## tetragonal Nb₄RhPt₃ in P4/mmm, no. 123, Zr at the Nb position (ZrNb) (next to 4 Nb and 8 Pt), sublattice concentration 1/16
vdW-DF3-opt1 results
near-Fermi-level density of states (DOS, window half-width ≈ 0.4 eV): 0.723 states/eV per atom

## Sr2MgRhO6 in I4/m, (100) surface, 5.5 Å film
GGA-PBEsol results
remark: not the ground state
ionization energy: 5.74 eV

## monoclinic BaAgInP₂ in C2/m, no. 12, (0 0 1)-oriented surface, 9.1 Å thick
MS-B86bl results
calculated minimum vertical band gap: 0.686 eV

## cubic Ca₂NH in Fd-3m, no. 227
GGA-PBEsol results
bulk elastic modulus: 59 GPa

## In4AsSb3 in I-42m
r²SCAN results
stiffness matrix element C44: 30.77 GPa
Poisson's ratio νH in the Hill approximation: 0.283
empirical Vickers hardness estimate: 3.544 GPa
polycrystalline longitudinal sound velocity: 3.727 km s⁻¹
vt (polycrystal): 2.051 km s⁻¹
Debye temperature from elastic wave velocities: 211.2 K

## Ru2B3 in P63/mmc, Cl substituting for B (6-fold site), 1 in 24
GGA-PBEsol results
near-Fermi-level density of states (DOS, window half-width ≈ 0.4 eV): 0.366 states/eV per atom

## trigonal In₂Ga₄P₃Sb₃ in P3m1, no. 156
GGA-PBEsol results
bulk elastic modulus: 58 GPa

## Ta6Nb in R-3
SevenNet-0 (machine-learned potential) results
G_VRH: 10.72 GPa
polycrystalline Young's modulus (Hill): 31.59 GPa
stiffness matrix element C11: 207.5 GPa
stiffness matrix element C12: 184.2 GPa
stiffness matrix element C13: 188.7 GPa
stiffness matrix element C33: 203.7 GPa

## tetragonal Ba₂CrO₃F in P4/nmm, no. 129, (1 0 0)-oriented surface, 5.9 Å thick
HISS results
conduction band minimum below the vacuum level: 1.24 eV

## Co4InSe8 in F-43m, neutral In-on-Co antisite, 26-atom cell, from the pure elements
PET-OMat-S (machine-learned potential) results
defect formation enthalpy ΔHf: 0.11 eV

## cubic Bi₂Pd in Fm-3m, no. 225, neutral Pd-on-Bi antisite defect (PdBi), 24-atom supercell, Pd-rich conditions
optB88-vdW results
defect formation enthalpy ΔHf: 0.81 eV

## monoclinic Ag₃Cd₂BiO₆ in C2/m, no. 12, (0 1 0)-oriented surface, 10.1 Å thick
v2-sregTM results
conduction band minimum below the vacuum level: 5.03 eV

## tetragonal SnS in I4/m, no. 87, (1 0 0)-oriented surface, 11.1 Å thick
HSE results
calculated minimum vertical band gap: 2.217 eV
experiment: bulk SnS (orthorhombic, Pnma): smallest direct gap 1.3 eV

## Ta₂Al₃, (100)-oriented film, ~9 Å thick, outermost Al replaced by Ge
HSE results
near-Fermi-level density of states (DOS, window half-width ≈ 0.2 eV): 0.369 states/eV per atom

## trigonal As in P-3m1, no. 164
r2SCAN+D4 results
calculated energy separation between the highest filled and lowest empty states: 0.000 eV

## tetragonal TiVAl₂ in P4/mmm, no. 123, (1 1 0)-oriented surface, 7.7 Å thick
TM results
electron work function: 4.17 eV

## tetragonal Cu₂La₂O₂SSe in P4mm, no. 99
GGA-PBEsol results
mean atomic volume: 16.8 Å3/atom

## InGaAl4Sb6 in Pm, neutral In vacancy, 48-atom cell, from the pure elements
DFT-LDA results
remark: doubtful: it includes the strain energy of another functional's geometry
defect formation enthalpy ΔHf: 2.48 eV

## orthorhombic CaSc₂O₄ in Cmcm, no. 63
r2SCAN+rVV10 results
calculated energy gap: 3.33 eV

## AlAsSe3 in C2/m, neutral Se vacancy (next to 3 Al), 30-atom cell, from the pure elements
rVV10 results
defect formation enthalpy ΔHf: 1.62 eV

## orthorhombic HgZnTe₂ in Pmn2₁, no. 31, (1 0 0)-oriented surface, 8.9 Å thick
HSE results
ionization energy: 5.55 eV

## tetragonal AgGaSe₂ in P-4m2, no. 115, Al at the Ga position (AlGa), sublattice concentration 1/8
MACE-MPA-0+D3(BJ) (machine-learned potential) results
substitution energy: -0.60 eV

## rhombohedral CdRhF₆ in R-3, no. 148, neutral Cd-site vacancy (VCd), calculated in a cell of 32 atoms
GGA-PBEsol results
near-Fermi-level density of states (DOS, window half-width ≈ 0.4 eV): 0.492 states/eV per atom
spin polarization near the Fermi level: -79.48 %
M_tot per cell: 6 μ_B
maximum local spin moment: 0.852 μ_B

## monoclinic Cs₂Po₅ in C2/m, no. 12
HSEsol results
near-Fermi-level density of states (DOS, window half-width ≈ 0.2 eV): 0.040 states/eV per atom